CuVO<sub>4</sub> [Imma] was studied in r2SCAN+U, where its calculated bandgap energy equals 0.44 eV.